At the rev-vdW-DF2//r²SCAN+rVV10 level, the etch step (*N)SiF3 + Cl(g) → *N• + SiClF3(g) (Cl• breaking the last Si-N back bond, from the Si side; once the site has reacted with 2 HF) on F/NH-terminated β-Si3N4(0001) (6.0 F/nm², 6.0 NH/nm²) (in-plane supercell area: 1.50 nm2) (remark: not checked against measurements) shows a desorption energy of the gaseous product of 0.31 eV.

According to ωB97M-V//r²SCAN+rVV10, the etch step (*Ge)2(*GeH)Ge(SH) + HF(g) + HF(g) → (*Ge)(*GeH)GeF(SH) + *GeH + HF(g) (HF breaking the Ge-Ge back bond, with a second HF as the proton's relay) on Ge(100)-(2×1), with one SH and one H on each dimer, and every SH on the same side of the row (at a site where one Ge atom starts bonded to S at 2.26, Ge at 2.45, Ge at 2.46, Ge at 2.50 Å, 1.28 nm² cell) (remark: not checked against measurements; a better way to the gas may need less) has a desorption energy of the gaseous product of 0.48 eV.

At the rev-vdW-DF2//r²SCAN+rVV10 level, the etch step *OH + *OH → *O + H2O(g) (H2O forming from OH and a neighbouring OH; once the site has reacted with 2 HCl) on bare α-Al2O3(1-102) (1.22 nm² cell) (remark: not checked against measurements; a better way to the gas may need less) shows a desorption energy of the gaseous product of 2.32 eV.

According to rev-vdW-DF2//r²SCAN+rVV10, the reaction O-Ta(NMe2)4* + H2O → O-Ta(NMe2)3(OH)* + HNMe2 (co-reactant's ligand exchange; following O-H* + Ta(NMe2)5 → O-Ta(NMe2)4* + HNMe2; the grafted Ta is bonded to one O and one OH of the surface) on hydroxylated m-HfO2(-111) with 2.3 terminal and 2.3 bridging OH groups per nm² (1.31 nm² simulation cell) (remark: not checked against measurements; includes a rearrangement after desorption) has a desorption energy of the gaseous product of -1.02 eV.